[DFT-HSE06] Sr2ZnPtO6 in P21/c: calculated E_g^dir = 0.68 eV
[r2SCAN+rVV10] PuSe₂IBr in P1̄: volume = 32.7 Å3/atom